With SevenNet-0 (machine-learned potential), we obtain for trigonal La3Ti2AlO9 [P-3m1] (remark: doubtful: the cell and its end members may not have kept one structure) an alloy formation enthalpy from the Pm-3m parent compounds LaAlO3 and LaTiO3 of 10.54 meV per atom.